DFT results

Co$_{2}$Ni$_{2}$GeSi$_{3}$ in Pm, #6, (100) biaxial strain, ε = -3% by GFN1-xTB (tight binding) → volume 12.6 Å³ per atom
BiSbO$_{4}$ in P2$_{1}$/c, #14 by DFT (PBEsol) → mean electron effective mass 0.50 electron masses
Pb$_{2}$MgMoO$_{6}$ in I4/m, #87, (001) biaxial strain, ε = -3% by DFT (PBE) → hole mass (harmonic mean over directions) 0.446 m_e, energy relative to the unstrained cell 13.89 meV/atom, mean in-plane stress, positive in tension -5.730 GPa
Rb$_{2}$Mn$_{2}$Sb$_{2}$O$_{7}$ in Imm2, #44 by PBE+U → volume 22.8 Å³ per atom
TiTaNbCo$_{9}$ in P4mm, #99, (001) biaxial strain, ε = +0.8% by DFT (PBE) → density of states within about 0.4 eV of the Fermi level 1.119 states/eV per atom
Ge$_{2}$Pb$_{5}$C$_{5}$ in P3m1, #156 by DFT (PBE) → theoretical band gap 0.00 eV
TaTi$_{3}$Si$_{4}$ in Pmmm, #47 by DFT (PBEsol) → volume 14.6 Å³ per atom
MnFe$_{2}$PtCo$_{8}$ in Pmm2, #25 by PET-OMat-S (machine-learned potential) → lowest optical phonon at the zone centre (negative if imaginary) 89.37 cm⁻¹
ordered In0.25Ga0.25Al0.5N in P-6m2, at 4 GPa by DFT (LDA) → mean electron effective mass 0.19 electron masses
CdSnSSe in R3m, #160, with the lattice vectors of PbSnSSe by PBE0 → theoretical band gap 1.33 eV
TaWMo6 in Pm by DFT (PBEsol) → density of states within about 0.2 eV of the Fermi level 0.551 states/eV per atom
CdSnSTe in P3m1, #156 by PET-MAD-S 1.6 (machine-learned potential) → volume 34.6 Å³ per atom